{"formula": "ordered GaTe0.5Se0.5", "case": "atomically thin sheet, bilayer, one layer rotated by 180°, Te at the hollow site", "xc": "r2SCAN+D3(BJ)", "theoretical E_g^dir [eV]": 1.385}
{"formula": "TiAlW4", "sg": "Cmme", "case": "2/2 superlattice", "xc": "PBE", "density of states N(E) averaged over approximately E_F ± 0.4 eV [states/eV per atom]": 0.722}
{"formula": "NbMoCr2Al2C2", "sg": "P3m1", "case": "2/2 superlattice", "xc": "PET-OMat-S (machine-learned potential)", "formation enthalpy [eV atom⁻¹]": -0.3}
{"formula": "SnPbGeSi", "sg": "P-4m2", "case": "4/4 superlattice", "xc": "PBEsol", "cell volume per atom [Å3/atom]": 29}
{"formula": "BiRuO3", "sg": "R3c", "xc": "revTPSS", "remark": "doubtful", "density of states N(E) averaged over approximately E_F ± 0.4 eV [states/eV per atom]": 0.557}
{"formula": "Sn2Ge2SSeTe2", "sg": "Pm", "case": "2/2 superlattice", "xc": "LDA", "remark": "doubtful: the gap is so narrow that the bands may be inverted", "effective mass of electrons [m_0]": 0.21}
{"formula": "WSiGe", "sg": "Cmme", "case": "2/2 superlattice", "xc": "r2SCAN+D3(BJ)", "formation enthalpy [eV atom⁻¹]": -0.1}
{"formula": "Be2YNbSi2", "sg": "P-3m1", "xc": "r²SCAN", "theoretical bandgap [eV]": 0.0}
{"formula": "GeC", "case": "atomically thin sheet, bilayer, parallel stacking, C over C", "xc": "rev-vdW-DF2", "CBM depth below vacuum [eV]": 3.5}
{"formula": "InGaSeTe", "case": "atomically thin sheet, bilayer, 180° twist, Se on top of In", "xc": "PBE0@PBE", "remark": "doubtful", "ionization energy [eV]": 5.5}
{"formula": "InSe", "case": "atomically thin sheet", "xc": "HSEsol", "theoretical bandgap [eV]": 2.4}
{"formula": "ordered AlAs0.5P0.5", "sg": "P4/mmm", "case": "1/1 superlattice", "xc": "GFN1-xTB (tight binding)", "Hill shear modulus [GPa]": 39.44, "VRH Young's modulus [GPa]": 103.2, "ν_VRH": 0.308, "isotropic aggregate V_P [km s⁻¹]": 5.986, "speed of sound (shear waves, polycrystal) [km s⁻¹]": 3.154, "Debye temperature (elastic) [K]": 410.4}
{"formula": "Ga2Al2Se3S3", "sg": "P1", "case": "2 + 2 superlattice", "xc": "WC", "effective mass of electrons [m_0]": 0.22}
{"formula": "TaSSe", "case": "sheet", "xc": "PBE+D3(BJ)", "lattice parameter along the a axis [angstrom]": 3.375, "average nearest-neighbor distance [angstrom]": 2.514, "out-of-plane distance between the outermost atoms [angstrom]": 3.244}
{"formula": "NbW2CrAsP", "sg": "Pm", "case": "2 + 2 superlattice", "xc": "PBE", "cell volume per atom [Å3/atom]": 15}
{"formula": "MgGeAsP", "sg": "I2_12_12_1", "case": "1/1 superlattice", "xc": "PBEsol", "formation enthalpy [eV atom⁻¹]": -0.3}
{"formula": "GaSe", "case": "atomically thin sheet, 180°-twisted bilayer, Se-on-Se stacking", "xc": "LDA", "binding energy per unit area between the two layers [J m⁻²]": 0.066}
{"formula": "H2Cd2O2BrCl", "sg": "P3m1", "case": "1/1 superlattice", "xc": "LDA", "directionally averaged hole effective mass (harmonic mean) [m_0]": 0.818}
{"formula": "InTe", "case": "atomically thin sheet, bilayer, 180° twist, Te on top of In", "xc": "HSE06@PBE", "theoretical bandgap [eV]": 1.5}
{"formula": "Mo2SSe2Te", "sg": "Pm", "xc": "r²SCAN", "remark": "doubtful: it includes the strain energy of another functional's geometry", "formation enthalpy [eV atom⁻¹]": -0.7}
{"formula": "InBAl2Sb2P2", "sg": "Pmm2", "xc": "MACE-MPA-0 (machine-learned potential)", "cell volume per atom [Å3/atom]": 23}
{"formula": "ScAlIn2N4", "sg": "P2/c", "case": "2/2 superlattice", "xc": "PET-OMat-S (machine-learned potential)", "cell volume per atom [Å3/atom]": 12}
{"formula": "Sb2SeTe2", "case": "atomically thin sheet, bilayer, parallel stacking, Te over Te", "xc": "HSE06@PBE", "remark": "doubtful", "ionization energy [eV]": 5.3}
{"formula": "PtSSe", "case": "atomically thin sheet, 180°-twisted bilayer, Se-on-Se stacking", "xc": "r²SCAN", "remark": "doubtful", "CBM depth below vacuum [eV]": 5.3}